First-principles data

[r2SCAN molecular dynamics] TiN(100) surface without adsorbates, one impact of a neutral 50 eV Ar atom, incident at 30° from the normal, on a line that passes 0.06 Å from N at the top and 1.98 Å from Ti 0.2 Å below the top, slab at 0 K (remark: not checked against measurements; one trajectory, not a mean): number of bonds of the slab remaining broken among retained atoms, after relaxation = 6, number of new slab bonds among the atoms that stay, after relaxing = 3
[RPBE molecular dynamics] initially adsorbate-free p(2×2) asymmetric-dimer Si(100) slab with F added at an areal density of 13.5 nm⁻², one impact of a neutral 15 eV Ar atom, incident along the normal, on a line that passes 0.72 Å from F 1.0 Å above the top and 1.81 Å from Si 0.2 Å below the top, slab at 0 K (remark: not checked against measurements; one trajectory, not a mean): number of bonds of the slab remaining broken among retained atoms, after relaxation = 3, number of new slab bonds among the atoms that stay, after relaxing = 2
[r2SCAN molecular dynamics] amorphous Al2O3 (bare surface), one impact of a neutral 50 eV Ar atom, incident along the normal, aimed at a point 0.1 Å from the highest Al atom, on a line that passes 0.10 Å from Al 0.5 Å below the top and 1.69 Å from O at the top, slab at 0 K (remark: not checked against measurements; one trajectory, not a mean; a learned potential made the glass): number of bonds of the slab remaining broken among retained atoms, after relaxation = 1, number of new slab bonds among the atoms that stay, after relaxing = 2
[r2SCAN molecular dynamics] fluorinated (-111) facet of m-HfO2 carrying 18.3 F per nm², one impact of a neutral 75 eV Ar atom, incident along the normal, aimed at a point 0.1 Å from the highest Hf atom, on a line that passes 0.54 Å from F 1.8 Å above the top and 0.10 Å from Hf at the top, slab at 0 K (remark: not checked against measurements; one trajectory, not a mean): number of bonds of the slab remaining broken among retained atoms, after relaxation = 7, number of new slab bonds among the atoms that stay, after relaxing = 7
[r2SCAN molecular dynamics] structurally rearranged model of a-Si3N4 with F and NH species, one impact of a neutral 25 eV Ne atom, incident along the normal, on a line that passes 1.77 Å from H 0.7 Å above the top and 1.30 Å from N at the top, slab at 0 K (remark: not checked against measurements; one trajectory, not a mean; a learned potential made the glass): final number of broken substrate bonds = 0.00
[r2SCAN molecular dynamics] slab of Si0.5Ge0.5(100)-(2×1) with one Cl at each end of every surface dimer, one impact of a neutral 25 eV Kr atom, incident along the normal, aimed at a point 0.1 Å from the highest Si atom, on a line that passes 0.64 Å from Cl 1.9 Å above the top and 0.10 Å from Si at the top, slab at 0 K (remark: not checked against measurements; one trajectory, not a mean): number of bonds of the slab remaining broken among retained atoms, after relaxation = 2, number of new slab bonds among the atoms that stay, after relaxing = 2